Simulation summary

LaNiCd (space group P$\bar{6}$2m)
functional: DFT-r2SCAN
bulk modulus B: 72 GPa

Ba$_{8}$Ta$_{7}$ReO$_{16}$N$_{8}$ (space group P4mm)
functional: DFT-r2SCAN
bulk modulus B: 137 GPa

AgFe(SeO$_{3}$)$_{2}$ (space group Pna2$_{1}$)
functional: r2SCAN+U
bulk modulus B: 55 GPa

Al5Se8 (space group F-43m)
functional: r2SCAN+rVV10
bulk modulus B: 61 GPa